{"formula": "IGZO (InGaZnO4)", "sg": "No. 10", "case": "Ga vacancy (V_Ga), ordered cation arrangement, net magnetization 1 μB (q = 0), 0 μB (q = -1)", "xc": "HSE06 + one-dimensional multiphonon theory", "remark": "one charge is never the lowest (negative U); the same atoms are lower as another defect; the carrier changes its orbital on the way; such values missed their lab check badly, and real capture can be far faster", "direct NMP electron capture cross section, 300 K, charge state 0 [cm²]": 2.6e-17, "direct NMP electron capture cross section, 150 K, charge state 0 [cm²]": 2.3e-17, "direct NMP electron capture cross section, 450 K, charge state 0 [cm²]": 2.5e-17, "direct multiphonon electron capture coefficient at 300 K for the defect in charge state 0 [cm³/s]": 6e-10, "Ea of the electron capture cross section around 300 K, defect initially in charge state 0 [eV]": 0.00}
{"formula": "monoclinic hafnium oxide", "sg": "No. 14", "case": "Sr–H defect pair (Sr_Hf–H_i), spin state with total moment 1 μB for defect charge +2 and 0 μB for defect charge +1, metastable form of the defect at charge +1", "xc": "HISS + one-dimensional multiphonon theory with HSE06 coupling", "remark": "the host also self-traps holes; from an extrapolated curve; such values missed their lab check badly, and real capture can be far faster", "σp (direct multiphonon, 300 K, q = +1) [cm²]": 4.1e-17}
{"formula": "β-Si3N4", "sg": "P63/m", "case": "P on Si's site, net spin 0 μB at charge -1 and 1 μB at charge -2", "xc": "DD-r2SCAN + one-dimensional multiphonon theory with HSE06 coupling", "remark": "it has rearranged away from the named sites; one charge is never the lowest (negative U); from an extrapolated curve; such values missed their lab check badly, and real capture can be far faster", "direct NMP electron capture cross section, 300 K, charge state -1 [cm²]": 1.8e-18}
{"formula": "hexagonal gallium nitride", "case": "Ge substituting for N (Ge_N), μ_tot(q = +1) = 2 μB, μ_tot(q = 0) = 1 μB", "xc": "DD-r2SCAN + one-dimensional multiphonon theory with HSE06 coupling", "remark": "from an extrapolated curve; such values missed their lab check badly, and real capture can be far faster", "σp (direct multiphonon, 300 K, q = 0) [cm²]": 6.5e-19}
{"formula": "c-silicon", "case": "Sb–N defect pair (Sb_Si–N_i), μ_tot(q = +2) = 0 μB, μ_tot(q = +1) = 1 μB", "xc": "HSE06 + one-dimensional multiphonon theory", "remark": "such values missed their lab check badly, and real capture can be far faster", "σp (direct multiphonon, 300 K, q = +1) [cm²]": 2.2e-16, "σp (direct multiphonon, 150 K, q = +1) [cm²]": 1.2e-16, "σp (direct multiphonon, 450 K, q = +1) [cm²]": 2.6e-16, "hole capture coefficient Cp at 300 K by direct multiphonon capture, initial charge state +1 [cm³/s]": 3.5e-09, "activation energy of the hole capture cross section near 300 K for charge state +1 [eV]": 0.01}
{"formula": "4H-silicon carbide", "case": "P–H defect pair (P_Si–H_i), at the h site of Si, total magnetic moment 1 μ_B for q = +1 and 0 μ_B for q = 0, metastable configuration for q = 0", "xc": "DD-r2SCAN + one-dimensional multiphonon theory with HSE06 coupling", "remark": "one charge is never the lowest (negative U); from an extrapolated curve; other routes probably dominate; such values missed their lab check badly, and real capture can be far faster", "direct NMP electron capture cross section, 300 K, charge state +1 [cm²]": 2.3e-21}
{"formula": "β-gallium oxide", "case": "N substituting for O (N_O), O site type: 3 × Ga at mean 1.91 Å, spin polarization 1 μB at q = +2 and 0 μB at q = +1, metastable minimum used for q = +1", "xc": "r2SCAN + one-dimensional multiphonon theory with HSE06 coupling", "remark": "the host also self-traps holes; from an extrapolated curve; the repulsion is overstated; such values missed their lab check badly, and real capture can be far faster", "σp (direct multiphonon, 300 K, q = +1) [cm²]": 1.3e-20}